Calculated properties

According to DFT (PBEsol), MoVTaO8 (space group #8) (-2.25% biaxial strain in the (010) plane, other dimensions held) has an average nearest-neighbor distance ⟨dNN⟩ of 1.784 angstrom, a minimum first-shell distance around Ta of 1.858 angstrom and a d_max from Ta to its first coordination shell of 2.058 angstrom.
According to TPSS, hcp zinc (space group #194) has an average DOS within approximately ±0.2 eV of the Fermi level of 0.196 states/eV per atom and an average Fermi velocity of 14.65 10⁵ m/s.